Formula  Case  Functional  Remark  Result
OH-terminated amorphous HfO2 (6.7 OH nm⁻²)  HfCl4 adsorbed on a full inhibitor layer of 1,2,4-triazole (bound by triazole + OH* → C2H2N3* + H2O; 4.2 per nm²), 1.19 nm² slab cell, gas phase at 10 Pa  transition-state theory on r²SCAN+rVV10  not checked against measurements; one patch of a glass that a learned potential made; with estimated vibrations  log10 of the equilibrium fractional coverage by the intact molecule at 250 °C, ignoring reactions -0.8
OH-terminated amorphous SiO2 (4.1 OH nm⁻²)  reaction RuCpEt(CO)2 → Ru(C5H5)Et(CO)* + CO (RuCpEt(CO)2 = dicarbonyl(cyclopentadienyl)(ethyl)ruthenium) at a full inhibitor layer of acetic acid (bound by AcOH + OH* → C2H3O2* + H2O; 3.4 per nm²), 1.45 nm² slab cell, gas phase at 10 Pa  transition-state theory on ωB97M-V//r²SCAN+rVV10  not checked against measurements; one patch of a glass that a learned potential made; the separated products may be too high; the slab has a lower form; with estimated vibrations  Ea for desorption of the gaseous product (Arrhenius, 250 °C) 0.25 eV; log10 of the first-order rate constant for desorption of the gaseous product in s⁻¹ at 250 °C 11.9
(2×1)-O/W(110) with 1/2 ML of O at 3-fold sites  reaction [C4H9S]* + Ru(EtCp)2 → EtCp* + [C4H9S]Ru(EtCp) (Ru(EtCp)2 = bis(ethylcyclopentadienyl)ruthenium) at a full inhibitor layer of butanethiol (bound by BuSH → C4H9S* + ½ H2; 5.3 per nm²), 1.70 nm² surface unit cell  optB88-vdW//r²SCAN+rVV10  not checked against measurements; an inhibitor lifts off the surface, over an unknown barrier; from a constrained structure, not a true saddle  transition-state energy relative to the separated reactants 5.29 eV; activation energy from the adsorbed state 6.10 eV
bare TiN(100)  bis(ethylcyclopentadienyl)ruthenium adsorbed on a full inhibitor layer of 1,3-diisopropylimidazol-2-ylidene (bound by IiPr → C9H15N2* + ½ H2; 1.7 per nm²), 1.78 nm² cell, gas at 10 Pa  transition-state theory on rev-vdW-DF2//r²SCAN+rVV10  not checked against measurements; with estimated vibrations  log10 of the equilibrium fractional coverage by the intact molecule at 250 °C, ignoring reactions -7.3